[r²SCAN+D3(BJ)] K3TiTa2O9 [P-3m1]: N(E) within ~0.4 eV of E_F = 0.370 states/eV per atom
[r²SCAN+rVV10] rhombohedral Ta₅W₂ [R3̄m], (0001)-oriented surface, 19.5 Å thick film: N(E) within ~0.2 eV of E_F = 1.020 states/eV per atom
[HSEsol] BaMg2Si2 [I4/mmm], (100) surface, 6.9 Å film: calculated band gap = 0.00 eV
[SG4] TiMo8 [C2/m], (100) surface, 6.0 Å film: WF = 3.89 eV
[optB86b-vdW] Sr2PdNi3As4 [P-4m2]: E_f = -0.71 eV atom⁻¹
[PBEsol+DMFT] trigonal Ga₂MgNi₂Y [P3̄m1], (101̄0)-oriented surface, 3.6 Å thick film: max. long-lived d moment (PM state) = 0.069 Bohr magnetons, maximum instantaneous local moment of a d shell = 0.950 Bohr magnetons, quasiparticle mass enhancement factor m*/m_b = 1.172
[WC] trigonal Li₂Mn₂Se₆Ti [P3̄1m] (remark: doubtful: it includes the strain energy of another functional's geometry): E_f = -0.81 eV atom⁻¹
[optPBE-vdW] monoclinic As₂Ga₂InSb [Cm], (010)-oriented surface, 4.2 Å thick film (remark: doubtful: it includes the strain energy of another functional's geometry): specific surface energy = 0.47 J/m2
[DFT (PBEsol)] hexagonal NiPb₃Y₅ [P6₃/mcm], point defect Ag_Ni, 1 out of 4: N(E) within ~0.4 eV of E_F = 0.754 states/eV per atom
[r²SCAN+rVV10] monoclinic GeNiTa₂ [P2₁/m], (010)-oriented surface, 3.6 Å thick film: specific surface energy = 2.68 J/m2
[HSE06 hybrid DFT] monoclinic Ge₅Si [P2/m], point defect Ga_Si, 1 out of 8: calculated largest energy gap near the Fermi level = 0.707 eV, calculated HOMO-LUMO energy gap ΔE_HL = 0.000 eV
[r²SCAN+rVV10] orthorhombic Hf₃Ni₂Ta [Fmm2], (110)-oriented surface, 8.8 Å thick film: N(E) within ~0.2 eV of E_F = 0.996 states/eV per atom